{"compound": "Ba2TiMoO6", "space_group": "P4/mmm", "method": "r2SCAN+rVV10", "DOS within ~0.2 eV of EF [states/eV per atom]": 0.253}
{"compound": "TiWCo₆", "space_group": "P4/mmm, No. 123", "system": "+0.75% biaxial strain in the (001) plane", "method": "GGA-PBE", "DOS within ~0.2 eV of EF [states/eV per atom]": 0.975, "strain energy per atom [meV atom⁻¹]": 1.478, "mean biaxial stress (tension positive) [GPa]": 2.808}
{"compound": "AgAl", "space_group": "Pmmn, No. 59", "method": "revPBE", "DOS within ~0.2 eV of EF [states/eV per atom]": 0.239, "mean carrier speed at the Fermi energy [10⁵ m/s]": 9.473}
{"compound": "SrInAl₂As", "space_group": "P3m1, No. 156", "method": "AM05", "DOS within ~0.2 eV of EF [states/eV per atom]": 0.405}
{"compound": "Ba₂SbTaO₆", "space_group": "P4/mmm, No. 123", "system": "at 8 GPa", "method": "PW91", "remark": "doubtful", "DOS within ~0.2 eV of EF [states/eV per atom]": 0.130}
{"compound": "SrTi₂ZrO₆", "space_group": "P4/mmm, No. 123", "method": "r²SCAN", "DOS within ~0.2 eV of EF [states/eV per atom]": 0.491}
{"compound": "Fe5Co4Ni", "space_group": "P4/mmm", "method": "LDA", "DOS within ~0.2 eV of EF [states/eV per atom]": 1.053, "spin polarization around the Fermi energy [%]": -72.29, "largest local magnetic moment (spin contribution) [Bohr magnetons]": 2.585}
{"compound": "ZnB₄Ge", "space_group": "Pmmm, No. 47", "system": "at 3 GPa", "method": "LDA", "DOS within ~0.2 eV of EF [states/eV per atom]": 0.196}
{"compound": "face-centered cubic Pb", "method": "LAK", "DOS within ~0.2 eV of EF [states/eV per atom]": 0.538, "mean carrier speed at the Fermi energy [10⁵ m/s]": 13.12}
{"compound": "TiSi", "space_group": "Cmmm", "system": "+2% uniaxial strain along [001]", "method": "revPBE", "DOS within ~0.2 eV of EF [states/eV per atom]": 0.556, "mean carrier speed at the Fermi energy [10⁵ m/s]": 4.708}
{"compound": "SiC", "space_group": "P6₃/mmc, No. 194", "method": "LDA", "DOS within ~0.2 eV of EF [states/eV per atom]": 0.124}
{"compound": "Ti₄O₅", "space_group": "I4/m, No. 87", "system": "at 3 GPa", "method": "WC", "DOS within ~0.2 eV of EF [states/eV per atom]": 0.434}
{"compound": "TaSe₂", "space_group": "P6₃/mmc, No. 194", "system": "+1.5% biaxial strain in the (0001) plane, other dimensions held", "method": "LDA", "DOS within ~0.2 eV of EF [states/eV per atom]": 0.842}
{"compound": "Heusler LiAg2In", "space_group": "Fm-3m", "system": "-1% uniaxial strain along [111]", "method": "r²SCAN", "DOS within ~0.2 eV of EF [states/eV per atom]": 0.266, "mean carrier speed at the Fermi energy [10⁵ m/s]": 12.95, "strain energy per atom [meV atom⁻¹]": 0.731, "uniaxial normal stress (compression negative) [GPa]": -1.296}
{"compound": "HfZrTiN₃", "space_group": "P3m1, No. 156", "method": "rev-vdW-DF2", "DOS within ~0.2 eV of EF [states/eV per atom]": 0.352}
{"compound": "ZnNiPCl", "space_group": "I4̄m2, No. 119", "system": "at 3 GPa", "method": "r²SCAN", "DOS within ~0.2 eV of EF [states/eV per atom]": 0.521}
{"compound": "PtPd₃Ni₂Si₃", "space_group": "Amm2, No. 38", "system": "+2% uniaxial strain along [100]", "method": "LDA (VWN)", "DOS within ~0.2 eV of EF [states/eV per atom]": 0.227}
{"compound": "PdS", "space_group": "P6₃mc, No. 186", "method": "LDA", "DOS within ~0.2 eV of EF [states/eV per atom]": 0.888, "mean carrier speed at the Fermi energy [10⁵ m/s]": 4.277}
{"compound": "Pd₃Te", "space_group": "Fm3̄m, No. 225", "method": "PW91", "DOS within ~0.2 eV of EF [states/eV per atom]": 0.462, "mean carrier speed at the Fermi energy [10⁵ m/s]": 6.373}
{"compound": "TaNb₄CN₄", "space_group": "Amm2, No. 38", "system": "+1.5% shear strain between [010] and [100]", "method": "r²SCAN", "DOS within ~0.2 eV of EF [states/eV per atom]": 0.311, "strain energy per atom [meV atom⁻¹]": 1.498, "τ [GPa]": 2.922}
{"compound": "V₃PdCu₃In", "space_group": "P4mm, No. 99", "method": "GGA-PBEsol", "DOS within ~0.2 eV of EF [states/eV per atom]": 0.798}
{"compound": "YInP₂", "space_group": "P4/mmm, No. 123", "method": "r²SCAN", "DOS within ~0.2 eV of EF [states/eV per atom]": 0.326, "mean carrier speed at the Fermi energy [10⁵ m/s]": 5.359}
{"compound": "eta-AuSn4", "space_group": "Ccce", "system": "-2.25% biaxial strain in the (001) plane, other dimensions held", "method": "GGA-PBE", "DOS within ~0.2 eV of EF [states/eV per atom]": 0.417, "mean biaxial stress (tension positive) [GPa]": -3.090}
{"compound": "NiGe", "space_group": "Pm3̄m, No. 221", "method": "GGA-PBE", "DOS within ~0.2 eV of EF [states/eV per atom]": 0.535, "mean carrier speed at the Fermi energy [10⁵ m/s]": 6.282}